Simulation summary

formula & symmetry & functional & result \\
\hline
SrMg$_{3}$Ge$_{2}$ & C2/m & r2SCAN & mean Bader charge on strontium atoms 1.37 e; mean Bader charge on magnesium atoms 1.43 e; mean Bader charge on germanium atoms -2.83 e \\
Mg17IrZn11 & Cm & r2SCAN & mean Bader charge on magnesium atoms 1.43 e; mean Bader charge on iridium atoms -3.95 e; mean Bader charge on zinc atoms -1.84 e \\
Li$_{8}$GdO$_{6}$ & R$\bar{3}$ & r2SCAN & mean Bader charge on lithium atoms 0.88 e; mean Bader charge on gadolinium atoms 2.08 e; mean Bader charge on oxygen atoms -1.52 e \\
ZrNb$_{2}$As & Cmcm & r2SCAN & mean Bader charge on zirconium atoms 1.22 e; mean Bader charge on niobium atoms 0.21 e; mean Bader charge on arsenic atoms -1.64 e \\
Ca3RhZn3 & C2/m & r2SCAN & mean Bader charge on calcium atoms 1.32 e; mean Bader charge on rhodium atoms -1.48 e; mean Bader charge on zinc atoms -0.83 e \\
K4Mn3F12 & I41/amd & r2SCAN+U & mean Bader charge on potassium atoms 0.91 e; mean Bader charge on manganese atoms 1.90 e; mean Bader charge on fluorine atoms -0.78 e \\
C$_{13}$H$_{15}$BrNO$_{5}$Re & P$\bar{1}$ & r2SCAN+rVV10 & mean Bader charge on nitrogen atoms -1.35 e; mean Bader charge on hydrogen atoms 0.10 e; mean Bader charge on rhenium atoms 1.53 e; mean Bader charge on carbon atoms 0.38 e; mean Bader charge on oxygen atoms -1.20 e; mean Bader charge on bromine atoms -0.63 e \\
CsLiPbBr$_{4}$ & P2$_{1}$/m & r2SCAN+rVV10 & mean Bader charge on cesium atoms 0.86 e; mean Bader charge on lithium atoms 0.88 e; mean Bader charge on lead atoms 1.23 e; mean Bader charge on bromine atoms -0.74 e \\
TlAsP$_{2}$Se$_{6}$ & P2$_{1}$ & r2SCAN+rVV10 & mean Bader charge on thallium atoms 0.59 e; mean Bader charge on arsenic atoms 0.62 e; mean Bader charge on phosphorus atoms 0.41 e; mean Bader charge on selenium atoms -0.34 e \\
Ta6Rh5Pd & Immm & r2SCAN & mean Bader charge on tantalum atoms 1.05 e; mean Bader charge on rhodium atoms -1.06 e; mean Bader charge on palladium atoms -0.98 e \\
PdPtCuAu & P4mm & r2SCAN & mean Bader charge on palladium atoms 0.08 e; mean Bader charge on platinum atoms -0.29 e; mean Bader charge on copper atoms 0.40 e; mean Bader charge on gold atoms -0.19 e \\
Cu$_{2}$SbSe$_{3}$ & C2/m & r2SCAN+rVV10 & mean Bader charge on copper atoms 0.41 e; mean Bader charge on antimony atoms 0.99 e; mean Bader charge on selenium atoms -0.60 e \\
Ba$_{5}$In$_{2}$As$_{6}$ & Pbam & r2SCAN+rVV10 & mean Bader charge on barium atoms 1.32 e; mean Bader charge on indium atoms 0.56 e; mean Bader charge on arsenic atoms -1.29 e \\
Zr$_{5}$Au$_{4}$Al & P4/mmm & r2SCAN & mean Bader charge on zirconium atoms 1.26 e; mean Bader charge on gold atoms -1.37 e; mean Bader charge on aluminum atoms -0.83 e \\
ordered CrMnFeGe$_{0.5}$Si$_{0.5}$ & P$\bar{4}$m2 & r2SCAN & mean Bader charge on chromium atoms 0.53 e; mean Bader charge on manganese atoms 0.32 e; mean Bader charge on iron atoms -0.03 e; mean Bader charge on germanium atoms -0.86 e; mean Bader charge on silicon atoms -0.77 e \\
V$_{3}$Mo$_{8}$ & C2/m & r2SCAN & mean Bader charge on vanadium atoms 0.71 e; mean Bader charge on molybdenum atoms -0.27 e \\
La2MnIr3Ge4 & P-4m2 & r2SCAN & mean Bader charge on lanthanum atoms 1.61 e; mean Bader charge on manganese atoms 0.59 e; mean Bader charge on iridium atoms -1.26 e; mean Bader charge on germanium atoms 0.00 e \\
CdGa$_{2}$I$_{6}$ & R3 & r2SCAN+rVV10 & mean Bader charge on cadmium atoms 0.90 e; mean Bader charge on gallium atoms 0.74 e; mean Bader charge on iodine atoms -0.40 e \\
TaIr$_{2}$Ge$_{2}$ & Pnnm & r2SCAN & mean Bader charge on tantalum atoms 1.39 e; mean Bader charge on iridium atoms -1.01 e; mean Bader charge on germanium atoms 0.32 e \\
Zr$_{2}$TaC$_{3}$ & Pnma & r2SCAN & mean Bader charge on zirconium atoms 1.99 e; mean Bader charge on tantalum atoms 2.02 e; mean Bader charge on carbon atoms -2.00 e \\
CsYSnBr$_{6}$ & P312 & r2SCAN+rVV10 & mean Bader charge on cesium atoms 0.87 e; mean Bader charge on yttrium atoms 2.09 e; mean Bader charge on tin atoms 1.22 e; mean Bader charge on bromine atoms -0.70 e \\
HfNbS4 & C2/m & r2SCAN+rVV10 & mean Bader charge on hafnium atoms 2.15 e; mean Bader charge on niobium atoms 1.90 e; mean Bader charge on sulfur atoms -1.01 e \\
InRhBr$_{6}$ & C2 & r2SCAN+rVV10 & mean Bader charge on indium atoms 1.50 e; mean Bader charge on rhodium atoms 0.73 e; mean Bader charge on bromine atoms -0.37 e \\
B2 TiBe & - & r2SCAN & mean Bader charge on titanium atoms 0.96 e; mean Bader charge on beryllium atoms -0.96 e \\